amorphous In-Ga-Zn-O (In:Ga:Zn = 3:1:2), hydroxyl's O at interstitial H (charge +1) by HSE06 ΔSCF on r2SCAN geometries (remark: a learned potential made the glass; some sites aren't minima in HSE06; some sites include a lasting rearrangement of the glass) -> 1σ of the O 1s CLS (N = 29 sites) 0.38 eV
amorphous In-Ga-Zn-O (In:Ga:Zn = 1:1:4), O atom (of those within 4 Å) whose 1s level changes most at interstitial H (charge -1) by LAK ΔSCF on r2SCAN geometries (remark: not checked against measurements; a learned potential made the glass; some sites include a lasting rearrangement of the glass; most sites probably have a lower form) -> 1σ of the O 1s CLS (N = 24 sites) 0.51 eV
amorphous In-Ga-Zn-O (In:Ga:Zn = 10:1:1), O atom (of those within 4 Å) whose 1s level changes most at an O vacancy (charge +2) by HSE06 ΔSCF on r2SCAN geometries (remark: not checked against measurements; a learned potential made the glass; some sites aren't minima in HSE06; some sites include a lasting rearrangement of the glass) -> 1σ of the O 1s CLS (N = 33 sites) 0.44 eV
amorphous In-Ga-Zn-O (In:Ga:Zn = 4:1:1), O atom (of those within 4 Å) whose 1s level changes most at interstitial H (charge -1) by LAK ΔSCF on r2SCAN geometries (remark: not checked against measurements; a learned potential made the glass; some sites aren't minima in HSE06; some sites include a lasting rearrangement of the glass; most sites probably have a lower form) -> 1σ of the O 1s CLS (N = 28 sites) 0.43 eV